First-principles data

the Ti6WO3 (0001) surface [P63/mmc] was studied in DFT (r2SCAN), where its work function φ equals 4.52 eV.
Na2ZnSiSe3S [Pc] was studied in r2SCAN+rVV10, where its shear modulus equals 13 GPa and its modulus of elasticity in tension equals 33 GPa.
Within DFT (r2SCAN), CoGeO4 [Cmmm] is found to have a ρ of 6.01 g/cc, an energy relative to competing phases of 55 meV atom⁻¹, an energy of cohesion of 4.74 eV atom⁻¹ and a total DOS at the Fermi energy of 0.08 per eV per atom.
Ba3Si4C6 [P6/mmm] was studied in DFT (r2SCAN), where its mean atomic volume equals 18.6 A^3/atom.
Within DFT (r2SCAN), Cs6KCaV2SbO8 [P63/mmc] is found to have a theoretical direct gap E_g^dir of 0.91 eV.
Within r2SCAN+rVV10, InOF [P63mc] is found to have a magnetic moment per atom of 0.00 μB/atom.
Within r2SCANh, AgMgGe22O46 [P-1] (remark: the magnetic order is undecided) is found to have a max. atomic moment of 0.49 Bohr magnetons and a μ_0M of 0.02 T.
Within DFT (r2SCAN), LuNi3Rh3As4 [P-6m2] is found to have a shear modulus of 65 GPa and a modulus of elasticity in tension of 174 GPa.
Within r2SCAN+U+rVV10, Y2V2Si3O12 [C2/c] is found to have a ρ of 3.95 g/cc and an energy relative to competing phases of 98 meV atom⁻¹.
Within DFT (r2SCAN), TiAu2 [I4/mmm] is found to have a ρ of 14.49 g/cc, an energy relative to competing phases of 5 meV atom⁻¹, an energy of cohesion of 4.33 eV atom⁻¹ and a total DOS at the Fermi energy of 0.41 per eV per atom.
Within DFT (r2SCAN), WMoC [P21/c] is found to have a K_0 of 329 GPa.
Within DFT (r2SCAN), CuAg14Sn [Pmmm] is found to have a magnetic moment per atom of 0.00 μB/atom.